Computed values

Compound & Symmetry & System & Method & Remark & Result \\
\hline
BiBrTe/BiTeBr vdW heterojunction & - & - & HSE06 with a spin-orbit shift & - & calculated band gap E$_g$ of BiTeBr 1.226 eV; calculated band gap E$_g$ of BiBrTe 1.226 eV \\
K$_2$Zn(H$_2$P$_2$O$_7$)$_2$·2H$_2$O & P-1, #2 & p-type conduction & HSE06+SOC & The holes are so heavy that they may hop rather than move in bands, which the calculation assumes & maximum S²σ/τ at 300 K 4.6 ×10¹⁰ W/(m K² s); maximum S²σ/τ at 600 K 5.0 ×10¹⁰ W/(m K² s); maximum S²σ/τ at 900 K 4.9 ×10¹⁰ W/(m K² s) \\
dilithium naphthalenedicarboxylate & P2$_1$/c, #14 & Cl dopant on an O site (ClO), site 4e at 0.08 0.04 0.69, in equilibrium with the phases into which the crystal would decompose & r²SCAN+rVV10 with HSE06 band edges & further charges may be stable & formation energy at the VBM for charge state +1 0.89 eV \\
Zr3RhIrAuZn3 & P-6 & - & r2SCAN & - & iridium electric field gradient (V$_{zz}$) 36.6 ×10²¹ V/m²; EFG asymmetry (Ir) 0.00; absolute value of eQV_zz/h at the iridium nucleus 723 MHz; frequency of the uppermost Ir NQR line 361 MHz; gold electric field gradient (V$_{zz}$) 22.6 ×10²¹ V/m²; EFG asymmetry (Au) 0.00 \\